Calculated properties

HSE06 predicts that a neutral missing Ta atom (site 4 of 5) in Zr3Ta5C8 (zirconium tantalum carbide) [Cm, monoclinic] (48 atoms per supercell) has a density of electronic states g(E) within roughly 0.4 eV on either side of the Fermi level of 0.205 states/eV per atom.

r²SCAN predicts that the (110) surface of Fe2CoNi4 [I4/mmm] (3.5 Å film) has a magnetic moment per atom of 1.60 μB/atom.